DFT results

Formula & Space group & Method & Result \\
\hline
Lu3Cu4Ge4 & Immm & r²SCAN & interband ε2 (3 eV) 17; interband ε2 (5 eV) 9.0 \\
LiHg2I & Cmcm & r2SCAN+rVV10 & interband ε2 (0.5 eV) 3.0; interband ε2 (0.75 eV) 4.6; interband ε2 (1 eV) 5.6; interband ε2 (1.25 eV) 5.0; interband ε2 (1.5 eV) 16; interband ε2 (2 eV) 14 \\
Hf4InC2Bi & P-6m2 & r²SCAN & interband ε2 (0.5 eV) 58; interband ε2 (0.75 eV) 43; interband ε2 (1 eV) 30; interband ε2 (1.25 eV) 27; interband ε2 (1.5 eV) 20; interband ε2 (2 eV) 15 \\
Ag2Au6Si & P-62m & r²SCAN & interband ε2 (0.5 eV) 103; interband ε2 (0.75 eV) 73; interband ε2 (1 eV) 49; interband ε2 (1.25 eV) 36; interband ε2 (1.5 eV) 31; interband ε2 (2 eV) 13 \\
FeIr5Al4 & P4/mmm & r²SCAN & interband ε2 (0.5 eV) 36; interband ε2 (0.75 eV) 30; interband ε2 (1 eV) 26; interband ε2 (1.25 eV) 24; interband ε2 (1.5 eV) 22; interband ε2 (2 eV) 17 \\
SrGa2Al6 & P4/mmm & r²SCAN & interband ε2 (0.5 eV) 59; interband ε2 (0.75 eV) 47; interband ε2 (1 eV) 50; interband ε2 (1.25 eV) 54; interband ε2 (1.5 eV) 47; interband ε2 (2 eV) 42 \\
AgZn3 & P-6m2 & r²SCAN & interband ε2 (0.5 eV) 79; interband ε2 (0.75 eV) 68; interband ε2 (1 eV) 33; interband ε2 (1.25 eV) 27; interband ε2 (1.5 eV) 25; interband ε2 (2 eV) 29 \\
Sr2Pt4Si3Sb & P-4m2 & r²SCAN & interband ε2 (3 eV) 5.6; interband ε2 (5 eV) 6.5 \\
ordered Pd3Te0.5Se0.5 & Amm2 & r²SCAN & interband ε2 (3 eV) 12; interband ε2 (5 eV) 5.7 \\
CaPd4 & I4/m & r²SCAN & interband ε2 (3 eV) 12; interband ε2 (5 eV) 5.0 \\
La2Ni3GaSn4 & P-4m2 & r²SCAN & interband ε2 (0.5 eV) 48; interband ε2 (0.75 eV) 31; interband ε2 (1 eV) 24; interband ε2 (1.25 eV) 21; interband ε2 (1.5 eV) 20; interband ε2 (2 eV) 16 \\
ScCu6Au6 & Immm & r²SCAN & interband ε2 (0.5 eV) 163; interband ε2 (0.75 eV) 75; interband ε2 (1 eV) 39; interband ε2 (1.25 eV) 20; interband ε2 (1.5 eV) 14; interband ε2 (2 eV) 14 \\
NiAgSb4 & P21/c & r²SCAN & interband ε2 (3 eV) 15; interband ε2 (5 eV) 4.6 \\
CaPtInSn & C2/m & r²SCAN & interband ε2 (3 eV) 13; interband ε2 (5 eV) 6.6 \\
Sr4AuIn3 & P4/mmm & r²SCAN & interband ε2 (0.5 eV) 62; interband ε2 (0.75 eV) 29; interband ε2 (1 eV) 16; interband ε2 (1.25 eV) 19; interband ε2 (1.5 eV) 14; interband ε2 (2 eV) 9.1 \\
MgZr2Cu & P4mm & r²SCAN & interband ε2 (0.5 eV) 46; interband ε2 (0.75 eV) 47; interband ε2 (1 eV) 41; interband ε2 (1.25 eV) 40; interband ε2 (1.5 eV) 32; interband ε2 (2 eV) 24 \\